DFT results

Task: estimate the r2SCAN meta-GGA result for a neutral indium-site vacancy (next to 3 As and 1 Sb) in As₅Ga₅In₂Sb₂ (space group Cm) (42-atom cell).
Answer: theoretical electronic gap between occupied and empty levels 0.000 eV